Simulation summary

## vacancy-compensated Mg-doped Pca2₁ Hf$_{0.75}$Zr$_{0.25}$O$_{2}$, Mg on 3.12% of cation sites and vacancies on 1.56% of O sites, zero external stress, one Hf$_{23}$Zr$_{8}$MgO$_{63}$ SQS supercell, one domain, index 1 for the long axis and 3 for the polar axis, pointing along P relative to fluorite
DFT-LDA results
remark: not checked against measurements
elastic constant C44: 87 GPa
elastic constant C55: 91 GPa
elastic constant C66: 128 GPa

## bulk diffusion of Ru in Cu
rev-vdW-DF2 results
remark: the same calculation in r2SCAN missed its lab check
activation energy including any defect formation: 2.34 eV

## amorphous Ga-Zn oxide (Ga:Zn = 2:1), O atom (neighbours Ga at 1.83 Å (which has 4 O), Ga at 1.94 Å (5 O), Ga at 1.95 Å (4 O); 2.88 Å from the defect) at interstitial H (charge -1; as H on metal; nearest metals Ga at 1.6 Å, Zn at 2.5 Å, Zn at 3.0 Å, Zn at 3.1 Å and Zn at 3.2 Å)
r2SCAN meta-GGA results
remark: such values missed their lab check; a learned potential made the glass; usually not the lowest form at this charge
quadrupole coupling C_Q of ¹⁷O: 3.73 MHz
field-gradient asymmetry η: 0.79

## wurtzite AlN, Ni substitutional on Al, charge state -2, 1 unpaired electron, free-carrier scattering neglected, directionally averaged
r2SCAN + T-matrix and Boltzmann transport results
remark: this method missed its lab check on dopants that give free carriers; the defect's scattering is probably a little low; leaves out scattering by the defect's spin or reorientation
lattice thermal conductivity at 300 K (1e17 defects/cm³): 343 W/(m K)
lattice thermal conductivity at 300 K (1e18 defects/cm³): 330 W/(m K)
lattice thermal conductivity at 300 K (1e19 defects/cm³): 267 W/(m K)
lattice thermal conductivity at 300 K (1e20 defects/cm³): 131 W/(m K)
lattice thermal conductivity at 300 K (1e21 defects/cm³): 44.6 W/(m K)

## NiSi2 (Fm-3m), Cr on Si's site, rich limits set by the pure elements or spontaneous vacancies, ignoring other compounds
RPBE on r2SCAN geometries results
remark: not checked against measurements
solution energy (Ni-rich, Cr from bulk Cr): -0.11 eV
solution energy (Si-rich, Cr from bulk Cr): 0.36 eV

## alpha-quartz SiO2 (P3221), Mg on Si's site next to interstitial Cu, charge +2, spin 3/2, about C1 symmetry, nucleus: O with 1 Si at 1.63 Å, 1 Cu at 1.85 Å and 1 Mg at 1.92 Å, 3.13 Å from the atom with the most spin
HSE06 hybrid DFT results
principal ¹⁷O hyperfine value (smallest in size): -5.72 MHz
principal ¹⁷O hyperfine value (middle in size): -6.51 MHz
principal ¹⁷O hyperfine value (largest in size): -19.7 MHz
core-polarization part of the isotropic ¹⁷O hyperfine coupling: 3.94 MHz

## gas-phase protolysis Ni(CH2CHCH2)Cp + CH3CH(CH3)OH → Ni(CH3CH(CH3)O)Cp + CH3CHCH2
r2SCAN-D4//ωB97X-D3(BJ) results
remark: the same calculation in ωB97M-V missed its lab check on activation energies
activation enthalpy at 298 K (from separated reactants, triplet path): 72.0 kJ/mol

## diamond cubic Si, Pt–Se defect pair (Pt$_{\mathrm{Si}}$–Se$_{\mathrm{Si}}$), total spin moment of 0 μB in the +2 charge state and 1 μB in the +1 charge state
HSE06 + one-dimensional multiphonon theory results
remark: such values missed their lab check badly, and real capture can be far faster
direct multiphonon capture cross-section at 300 K (hole capture at charge +1): 1.4e-16 cm²
direct multiphonon capture cross-section at 150 K (hole capture at charge +1): 2.4e-17 cm²
direct multiphonon capture cross-section at 450 K (hole capture at charge +1): 2.8e-16 cm²
direct multiphonon capture coefficient at 300 K (hole capture at charge +1): 2.1e-09 cm³/s
activation energy of the capture cross-section near 300 K (hole capture at charge +1): 0.05 eV

## a-GaZnO (Ga:Zn = 5:1), Ga atom (bonded to 5 O; 3.57 Å from the defect) at interstitial H (charge -1; as H on metal; nearest metals Ga at 1.5 Å, Zn at 2.1 Å, Ga at 2.5 Å, Ga at 2.8 Å and Ga at 2.9 Å)
LAK on r2SCAN geometries results
remark: such values missed their lab check; a learned potential made the glass; usually not the lowest form at this charge
quadrupole coupling C_Q of ⁷¹Ga: -17.7 MHz

## amorphous In-Ga-Zn oxide (In:Ga:Zn = 1:2:1), O atom (neighbours Ga at 1.87 Å (which has 4 O), Ga at 1.92 Å (3 O), Zn at 2.02 Å (4 O), In at 2.31 Å (6 O); 3.04 Å from the defect) at interstitial H (charge -1; as H on metal; nearest metals Ga at 1.5 Å, Zn at 2.3 Å, Ga at 3.1 Å, Ga at 3.2 Å and Ga at 3.2 Å)
HSE06 ΔSCF on r2SCAN geometries results
remark: not checked against measurements; a learned potential made the glass; usually not the lowest form at this charge; without the cell's charged background, about 0.2 eV higher per unit of positive charge
core-level O 1s binding-energy shift (relative to its element's mean in the defect-free film): 0.77 eV

## interstitial H atom near the interface of a GeO$_{2}$ layer on Ge(110), 2.4 Å into Ge, measured from interface 2, 2 Ge bonds (q = +1), 1 Ge bonds (q = -1)
HSE06 hybrid DFT results
remark: one site in one model; this method missed its lab check
isotropic Ge-73 hyperfine coupling of the atom with the most spin (charge state 0): -54.5 MHz

## RhCl₃ + In(CH₃)₃ → Rh(CH₃)Cl₂ + In(CH₃)₂Cl (gas-phase ligand exchange)
ωB97X-D3(BJ) results
remark: a ground state's spin is unsure
reaction entropy at 298 K and 1 bar: 3.7 J/(mol K)
zero-point contribution to the reaction enthalpy: 4.4 kJ/mol

## BuSH adsorbed on bare monoclinic ZrO2(-111), undissociated, 0.75 molecules/nm²
RPBE-D3//r2SCAN+rVV10 results
remark: not checked against measurements; at best metastable, as a reacted form is lower in r2SCAN+rVV10
adsorption energy (negative if bound): -1.10 eV

## threefold-coordinated Si atom with one dangling bond and three O neighbours, near the interface between SiO$_{2}$ and Si(001), 3.1 Å into the amorphous SiO2 from interface 1, total charge 0, reaction: Si• + HF → Si-F + H
RPBE results
remark: one path at one site in one model; not checked against measurements
energy of the initial state relative to the neutral dangling bond alone and HF in the gas: -0.11 eV
energy of the transition state relative to the neutral dangling bond alone and HF in the gas: 0.69 eV
reaction energy from separated reactants to separated products: -0.78 eV

## 2H-MoSe$_{2}$, Be substitutional on Mo, under the most favourable growth conditions for the dopant, Δμ_Be = -1.88 eV and Δμ_Mo = -2.27 eV relative to the elemental phases
r2SCAN+rVV10 with HSE06 band edges results
remark: a lower state may be missing; an unsure finite-size correction; not checked against measurements
formation energy with Fermi level at valence band top (charge -4): 8.46 eV

## dissociation of adsorbed SiH$_{3}$Cl into SiH$_{3}$* and Cl* on Si-terminated TaSi$_{2}$(10$\bar{1}$2) bearing 7.9 CH$_{3}$ per nm², 1.53 nm² surface supercell
harmonic transition-state theory on RPBE//rev-vdW-DF2 results
remark: the layer has a lower arrangement that the search missed; the barrier may be far too high, as the path may not begin at the reactant's lowest pose; the saddle has no imaginary mode on a rigid slab; the surface itself rearranges; further bonds break past the saddle
log10 of the reaction probability per collision from the gas (300 °C, if the layer doesn't block it): -21.7

## homogeneous gas-phase protolytic reaction between MoCl$_{2}$F$_{4}$ and HCl producing MoCl$_{3}$F$_{3}$ and HF
transition-state theory with Eckart tunneling on ωB97M-V//ωB97X-D3(BJ) results
remark: this method missed its lab check on rates
log10 of the reaction probability per collision (100 °C, high-pressure limit): -16.3
log10 of the reaction probability per collision (200 °C, high-pressure limit): -13.8
log10 of the reaction probability per collision (300 °C, high-pressure limit): -12.1
log10 of the reaction probability per collision (400 °C, high-pressure limit): -10.9

## intergranular diffusion of Co along the Σ5 (310)[001] symmetrical tilt boundary in fcc Rh
RPBE results
remark: the same calculation in r2SCAN missed its lab check
migration barrier of the pair of substitutional Co and a vacancy on Rh sites (along [001]): 0.79 eV
migration barrier of the pair of substitutional Co and a vacancy on Rh sites (along [1-30]): 0.91 eV

## zinc-blende GaAs (F$\bar{4}$3m, no. 216), Cr substitutional on Ga, charge state 0, 3 unpaired spins
PBEsol (partly with r2SCAN force constants) + T-matrix and Boltzmann transport results
remark: the same calculation in r2SCAN missed its lab check; leaves out scattering by the defect's spin or reorientation; rough, as its electronic state depends on the k-points
lattice thermal conductivity at 300 K (1e17 defects/cm³): 35.6 W/(m K)
lattice thermal conductivity at 300 K (1e18 defects/cm³): 33.4 W/(m K)
lattice thermal conductivity at 300 K (1e19 defects/cm³): 26.5 W/(m K)
lattice thermal conductivity at 300 K (1e20 defects/cm³): 14.8 W/(m K)
lattice thermal conductivity at 300 K (1e21 defects/cm³): 5.35 W/(m K)

## cubic Ga$_{3}$AlP$_{4}$ (P$\bar{4}$3m, no. 215), Sb substitutional on Al, ordered phase of the alloy
DD-RSH-CAM results
highest stable charge: 2 e

## NH$_{3}$-assisted aqueous reaction Si(OSiH$_{3}$)$_{3}$-NHSiH$_{3}$ + H2O (Si–N cleavage, Si oxynitride cluster model), plus 3 explicit H2O, etchant conc. 1 M, proceeding associatively
B3LYP-D4/C-PCM results
remark: this method missed its lab check; ωB97M-V's Si-N barriers are far below those from measured etch rates
Gibbs energy rise at 25 °C (between the two points that set ωB97M-V's barrier): 68.8 kJ/mol

## glassy La$_{2}$O$_{3}$, reaction La-O + H2 → La-H + H-O of one molecule with one La-O bond, at one 2.44 Å bond chosen for a low-lying TS, where the attacked La has 6 O neighbors and the leaving O has 4 La, at 90°, 119° and 137° to the bond
transition-state theory on r2SCAN+rVV10 results
remark: not checked against measurements; a learned potential made the glass; the search is unsure in glasses with a metal; the attacked bond doesn't fully break; no tunnelling or back reaction
log10 of the rate constant in s⁻¹ (once the molecule is beside the bond, 400 °C): 12.6
log10 of the rate per bond in s⁻¹ (in equilibrium with the gas at 1 bar, 400 °C): 5.4
log10 of the rate constant in s⁻¹ (once the molecule is beside the bond, 900 °C): 12.6
log10 of the rate per bond in s⁻¹ (in equilibrium with the gas at 1 bar, 900 °C): 6.0

## YF3(010) with one added YF3 unit, reaction Y(acac)* + F* + Sn(acac)2(g) → Y(acac)2* + SnF(acac)(g) at the added Y atom (originally bonded to 6 F), 1.66 nm² cell
r2SCAN+rVV10 results
remark: not checked against measurements
reaction energy of the ligand's uptake: -0.21 eV

## short-circuited thin-film capacitor of (001)-oriented P4mm KNbO$_{3}$ contacted by the NbO$_{2}$ planes of two SrNbO$_{3}$(001) electrodes, 17 cation planes thick, ending in KO, cubic perovskite SrNbO3 strained to fit the film, started as one domain
r2SCAN+rVV10 results
remark: not checked against measurements
lower principal strain of the electrode to fit the film (positive if tensile): -1.4 %
higher principal strain of the electrode to fit the film (positive if tensile): -1.4 %